Q: What does SOGGA give for Ga₂HfMg (P4/mmm, #123)?
A: The density of states within about 0.2 eV of the Fermi level is 0.332 states/eV per atom, the mean Fermi velocity is 7.346 10⁵ m/s, the shear modulus (Hill average) is 64.63 GPa, the Young's modulus (Hill average) is 159.0 GPa, the elastic constant C11 is 167.6 GPa and the elastic constant C12 is 49.11 GPa.

Q: What does HSE give for Hf3MnO (Pm-3m)?
A: The density of states within about 0.2 eV of the Fermi level is 0.444 states/eV per atom, the spin polarisation near the Fermi level is -27.06 %, the shear modulus (Hill average) is 85.14 GPa, the Young's modulus (Hill average) is 213.6 GPa, the elastic constant C11 is 260.2 GPa and the elastic constant C12 is 87.40 GPa.